DFT results

With r2SCAN+rVV10 with HSE06 band edges, we obtain for Ba3SnO (100) on a LiF (100) substrate (remark: this method failed a lab check: a barrier's change between two metals on one substrate) an electron barrier height of 5.11 eV and a hole barrier height of 6.74 eV.
With DFT (r2SCAN), we obtain for Fe2LaBaO5 [P4/mmm] a highest magnetic moment on any atom of 3.65 μ_B, a saturation magnetization of 0.00 T and an E(lowest non-FM order) − E(FM) of -92 meV per magnetic atom.
With r2SCAN+rVV10, we obtain for a W2C (010)/LiNbO2 (0001) stack (remark: this method failed a lab check: work of separation) a work of separation W_sep of 1.21 J m-2.
Calculations on BaMgF4 (010)/SrF2 (110) with r2SCAN+rVV10 with HSE06 band edges yield a barrier height for holes going from BaMgF4 to SrF2 of -0.263 eV and a barrier height for electrons going from SrF2 to BaMgF4 of 0.130 eV.